{"formula": "CaMnFeP2", "sg": "I-4m2", "case": "biaxially strained by +2% in the (001) plane, cell otherwise fixed", "xc": "PET-OMat-S (machine-learned potential)", "E_strained − E_unstrained [meV atom⁻¹]": 9.889, "mean in-plane stress σ∥ (positive = tensile) [GPa]": 5.139}
{"formula": "InAlO3", "sg": "R3", "case": "+1.5% equibiaxial strain in (0001)", "xc": "LDA", "E_strained − E_unstrained [meV atom⁻¹]": 6.798, "mean in-plane stress σ∥ (positive = tensile) [GPa]": 6.690}
{"formula": "Na2NiO2", "sg": "Immm", "case": "+3% uniaxial deformation along [100]", "xc": "PET-MAD-S 1.6 (machine-learned potential)", "E_strained − E_unstrained [meV atom⁻¹]": 7.942, "uniaxial stress σ (positive in tension) [GPa]": 6.979}
{"formula": "ordered BaZr0.5Ti0.5O3", "sg": "P4mm", "case": "+2% equibiaxial strain in (001)", "xc": "rigid-ion Morse (force field)", "remark": "doubtful", "E_strained − E_unstrained [meV atom⁻¹]": 10.74, "mean in-plane stress σ∥ (positive = tensile) [GPa]": 5.975}
{"formula": "TiSiC2", "sg": "P3m1", "case": "-1% uniaxial strain along [0001]", "xc": "PBE", "E_strained − E_unstrained [meV atom⁻¹]": 1.110, "uniaxial stress σ (positive in tension) [GPa]": -3.007}
{"formula": "Ru4GeSi3", "sg": "R3", "case": "+3.6% biaxial strain in the (11-20) plane", "xc": "PBEsol", "E_strained − E_unstrained [meV atom⁻¹]": 40.43, "mean in-plane stress σ∥ (positive = tensile) [GPa]": 12.87}
{"formula": "MnO", "sg": "R-3m", "case": "-2% uniaxial deformation along [11-20]", "xc": "rigid-ion Morse (force field)", "remark": "doubtful", "E_strained − E_unstrained [meV atom⁻¹]": 2.720, "uniaxial stress σ (positive in tension) [GPa]": -4.021}
{"formula": "ordered Ta0.375Nb0.625N", "sg": "P3m1", "case": "-1.6% equibiaxial strain in (0001)", "xc": "MACE-MPA-0 (machine-learned potential)", "E_strained − E_unstrained [meV atom⁻¹]": 14.03, "mean in-plane stress σ∥ (positive = tensile) [GPa]": -13.12}
{"formula": "Fe2O3", "sg": "R-3c", "case": "+3% equibiaxial strain in (0001)", "xc": "MACE-MPA-0 (machine-learned potential)", "E_strained − E_unstrained [meV atom⁻¹]": 19.10, "mean in-plane stress σ∥ (positive = tensile) [GPa]": 9.644}
{"formula": "Cu6Ir3Pt", "sg": "P-6m2", "case": "-1.2% equibiaxial strain in (0001)", "xc": "PET-OMAD-S (machine-learned potential)", "E_strained − E_unstrained [meV atom⁻¹]": 5.554, "mean in-plane stress σ∥ (positive = tensile) [GPa]": -5.899}
{"formula": "TaNbCN", "sg": "P4/mmm", "case": "+4.5% uniaxial strain along [001]", "xc": "PET-OMAD-S (machine-learned potential)", "E_strained − E_unstrained [meV atom⁻¹]": 31.68, "uniaxial stress σ (positive in tension) [GPa]": 19.18}
{"formula": "YSc4InN6", "sg": "Amm2", "case": "biaxially strained by +2.4% in the (001) plane, cell otherwise fixed", "xc": "PBEsol", "E_strained − E_unstrained [meV atom⁻¹]": 15.83, "mean in-plane stress σ∥ (positive = tensile) [GPa]": 7.651}
{"formula": "ordered In0.5Ga0.5P0.5Sb0.5", "sg": "Pmm2", "case": "+1% equibiaxial strain in (001)", "xc": "LDA", "E_strained − E_unstrained [meV atom⁻¹]": 1.467, "mean in-plane stress σ∥ (positive = tensile) [GPa]": 0.891}
{"formula": "Na2LiCo3O6", "sg": "C2/m", "case": "+3% biaxial strain in the (001) plane, other dimensions held", "xc": "PET-OMat-S (machine-learned potential)", "E_strained − E_unstrained [meV atom⁻¹]": 15.75, "mean in-plane stress σ∥ (positive = tensile) [GPa]": 8.513}
{"formula": "wurtzite CdSe", "sg": "P6_3mc", "case": "-1.5% uniaxial deformation along [11-20]", "xc": "LDA", "E_strained − E_unstrained [meV atom⁻¹]": 0.948, "uniaxial stress σ (positive in tension) [GPa]": -0.682}
{"formula": "ordered Cd0.8Hg0.2Te", "sg": "R3m", "case": "biaxially strained by +1.6% in the (0001) plane, cell otherwise fixed", "xc": "revPBE", "E_strained − E_unstrained [meV atom⁻¹]": 4.175, "mean in-plane stress σ∥ (positive = tensile) [GPa]": 1.096}